A free-standing wire, 0.43 nm across and running along [110], of cubic ZrN (Fm-3m) (4-atom Zr2N2 repeat unit) was studied in PBEsol on rescaled r2SCAN geometries, where its Fermi-level density of states D(E_F) after broadening (E_F lying in the energy gap) equals 0.0462 states/(eV atom).
Within PBEsol on rescaled r2SCAN geometries, a freestanding 0.49 nm thick membrane with (11-20) surface orientation, made of hexagonal MoP (P-6m2) (number of atomic layers N = 3) is found to have a N(E_F) of 0.327 states/(eV atom).
Within PBEsol on rescaled r2SCAN geometries, a freestanding 1.84 nm thick membrane with (110) surface orientation, made of tetragonal CuAl2 (I4/mcm) (17 atomic planes, both surfaces truncated at the Al plane 1.35 Å above the next Al plane, ordered array of 4.9 N adatoms per nm² on the upper surface) is found to have an electronic density of states D(E_F) per atom of the conducting material of 0.330 states/(eV atom).
Within PBEsol on rescaled r2SCAN geometries, a free-standing wire, 0.84 nm across and running along [100], of cubic RhSi (P213) (20-atom Rh10Si10 repeat unit) is found to have a N(E_F) of 0.446 states/(eV atom).